We ran WC on BiPd2Sr(010) (space group Pna2_1, no. 33) (9.7 Å film) (remark: doubtful: it includes the strain energy of another functional's geometry) and found that its γ_surf is 0.97 J/m2.

When Ge_Al (next to 2 Co and 6 Fe) in Al2CoFe (space group Pmma, no. 51) (1 in 16) is calculated with PBEsol (remark: doubtful), the average DOS within approximately ±0.4 eV of the Fermi level is 0.727 states/eV per atom, the near-EF spin polarization is -28.82 % and the total spin magnetic moment of the cell is 2.874 Bohr magnetons.

We ran r2SCAN on neutral B_i in GeTe2Y3 (space group P-3m1, no. 164) (24-atom cell) and found that its average DOS within approximately ±0.4 eV of the Fermi level is 0.351 states/eV per atom.

We ran WC on neutral V_Pd (site 2 of 2) in AuPd3Te8 (space group C2/m, no. 12) (36-atom cell) and found that its average DOS within approximately ±0.4 eV of the Fermi level is 0.515 states/eV per atom.

We ran PBEsol on a neutral C vacancy (next to 6 Hf) in HfZrCS (space group P-3m1) (32-atom cell, from the pure elements) and found that its formation energy is 3.27 eV.

When GaSe2Y (space group R-3m, no. 166) is calculated with PBEsol, the lowest optical phonon frequency at Γ (imaginary shown as negative) is 71.89 1/cm.

We ran PBEsol on HfNTa2(100) (space group P4/nmm, no. 129) (8.1 Å film) and found that its γ_surf is 2.74 J/m2.

When AgCu(001) (space group Cmmm, no. 65) (4.1 Å film) is calculated with LDA (remark: doubtful: the k-mesh, or the interpolation on it, may be too coarse), the average DOS within approximately ±0.2 eV of the Fermi level is 0.341 states/eV per atom.